rutile GeO2 (P42/mnm) with Nb at 6.25% of the Ge positions and a dopant density of 2.2 × 10²¹ /cm³, neutral dopants arranged periodically, fixed undoped r2SCAN cell, without spin-orbit interaction; HSE06 on r2SCAN geometries (remark: not checked against measurements); average position of the lowest minority-spin Nb d state in the conduction band above E_VBM: 5.66 eV; bottom edge of the lowest Nb d level (minority spin) in the CB relative to the VBM: 5.52 eV; upper edge of the lowest minority-spin Nb d band in the conduction band, above the VBM: 5.76 eV; electron filling of the lowest spin-minority Nb d-derived level in the conduction band: 0.0 %; Nb character of the lowest minority spin Nb d-derived conduction-band level: 68 %